(Mg, Hf) co-doped layered hexagonal GaN with 16.7% Mg and 16.7% Hf on the cation sites, layers held flat (clamped to the wurtzite phase's (0001) plane at -2% biaxial strain, one quasi-random Ga32Mg8Hf8N48 cell) was studied in r²SCAN (remark: the same calculation in HSE06 missed its lab check), where its computed VBM–CBM gap (counting any defect levels) equals 1.92 eV.
α-In2Se3-type monolayer In2SSe2 (S-In-Se-In-Se, bottom to top) (relaxed from a polar start, fourfold metal below and sixfold above) was studied in HSE06 on r2SCAN+rVV10 geometries (remark: not checked against measurements; another form is lower than the polar one), where its computed VBM–CBM gap equals 1.26 eV.